tetragonal Ta4NbRu (space group P4/mmm) was studied in r2SCAN meta-GGA, where its unscreened plasma frequency equals 5.99 eV, its v_F,rms equals 5.84 ×10⁵ m/s, its ρ·λ equals 8.61 ×10⁻¹⁶ Ω m², its lowest Drude plasma frequency equals 3.98 eV, its highest plasma frequency ω_p in any direction equals 6.77 eV and its ρλ along the most favorable axis equals 6.58 ×10⁻¹⁶ Ω m². K2AsHF6 (space group P1) was studied in r2SCAN meta-GGA, where its H quadrupolar coupling magnitude equals 0.078 MHz and its highest pure quadrupole resonance frequency of hydrogen equals 0.060 MHz. hexagonal Zr6AlSn (space group P-6m2) was studied in r2SCAN meta-GGA, where its interband contribution to ε_2 at 3 eV equals 15 and its interband contribution to ε_2 at 5 eV equals 7.4. Within r2SCAN+rVV10, triclinic C13H10BrNO2 (space group P-1) is found to have a zz component of the N electric-field-gradient tensor in its principal axis system of -8.36 ×10²¹ V/m², a N-site field-gradient asymmetry parameter of 0.41, a N quadrupolar coupling magnitude of 4.13 MHz, a highest pure quadrupole resonance frequency of nitrogen of 3.52 MHz, a zz component of the Br electric-field-gradient tensor in its principal axis system of 73.5 ×10²¹ V/m² and a Br-site field-gradient asymmetry parameter of 0.05.